Cd5STe4 [Imm2]; MVS; theoretical E$_{g}$: 1.88 eV
MgCdSSe [Pmm2]; r2SCAN; theoretical E$_{g}$: 2.16 eV
Ti2NbPd [Fm-3m]; PBEsol; theoretical E$_{g}$: 0.00 eV
B2PSb [R3m], +2% uniaxial strain along [11-20]; r2SCAN; theoretical E$_{g}$: 0.22 eV